- amorphous In-Zn-O with In:Zn = 1:2, Zn atom (bonded to 3 O; 3.92 Å from the defect) at an O vacancy (charge 0; the missing O was bonded to 2 In and 2 Zn; nearest metals Zn at 1.5 Å, Zn at 1.6 Å, In at 2.3 Å, In at 2.6 Å and Zn at 2.9 Å): r²SCAN (remark: such values missed their lab check; a learned potential made the glass) ⁶⁷Zn NMR quadrupolar coupling parameter C_Q 51.7 MHz, EFG asymmetry parameter η 0.17
- amorphous In-Ga-Zn oxide (In:Ga:Zn = 3:1:2), Zn atom (bonded to 4 O and 1 H; to 4 O without the defect; 2.05 Å from the defect) at an O vacancy holding one H (charge -1; as H on metal; the missing O was bonded to 1 In and 3 Zn; nearest metals Zn at 1.7 Å, Zn at 1.9 Å, In at 2.0 Å, Zn at 2.1 Å and Zn at 3.3 Å): LAK on r2SCAN geometries (remark: such values missed their lab check; a learned potential made the glass; it may ionize in a larger cell; metals trap two of the electrons, and in HSE06 such forms are almost never as stable as charge +1) ⁶⁷Zn NMR quadrupolar coupling parameter C_Q 21.3 MHz